First-principles data

Compound & Symmetry & experiment & Method & Remark & Enthalpy of formation [eV atom⁻¹] \\
\hline
VAsP & C2/m & - & PET-OMAD-S (machine-learned potential) & - & -0.56 \\
La2Au3Cu & Pmm2 & - & DFT (PBEsol) & - & -0.66 \\
TiNb2CN2 & P-3m1 & - & r2SCAN meta-GGA & - & -1.26 \\
IrNiSn4 & P4/mmm & - & r2SCAN+rVV10 & - & -0.24 \\
HfNb2Au9 & P-3m1 & - & rVV10 & doubtful: it includes the strain energy of another functional's geometry & 0.11 \\
YSc5Al4 & P4/mmm & - & r2SCAN meta-GGA & - & -0.39 \\
SeO2 (selenium(IV) oxide) & Aea2 & SeO2 (P42/mbc): formation enthalpy -53.9 kcal/mol (crystalline, rotating bomb calorimetry) & rVV10 & - & -0.67 \\
BaCaZnIn & F-43m & - & HSE06 hybrid DFT & doubtful: it includes the strain energy of another functional's geometry & -0.31 \\